[r2SCAN] hydrogen interstitial close to the amorphous La2O3/amorphous SiO2 interface, depth of 1.8 Å in amorphous La2O3 from interface 2, 1 O neighbor(s) in charge state +1, 3 La neighbor(s) in charge state -1, EF = E_VBM of a-La2O3, referenced to molecular H2 (remark: one site in one model; the H stays a proton, with its electrons on the stack's own atoms; not converged with the cell's size; not checked against measurements): formation energy (charge 0) = 1.13 eV
[rev-vdW-DF2] Hf(N(CH3)2)(NH3)Cp adsorbed on Hf/N-terminated HfN(100) (remark: this method missed its lab check): formation energy (against Hf(s), CH4(g), NH3(g) and H2(g)) = 4.48 eV
[optB88-vdW//rev-vdW-DF2] CH3CHI on Ru(0001) with 2.9 preadsorbed CH2CHCH2 per nm², surface cell area 1.02 nm² (remark: the same calculation in rev-vdW-DF2 missed its lab check on clean surfaces; an adsorbed state may be short-lived): formation energy (against CH4(g), HI(g) and H2(g)) = 0.97 eV, change in adsorption energy from the clean surface (positive if weaker) = -1.03 eV
[optB86b-vdW on r²SCAN geometries] cubic PtAl2 (Fm-3m), neutral Al vacancy (V_Al) (remark: not checked against measurements): formation energy (against bulk Al) = 2.34 eV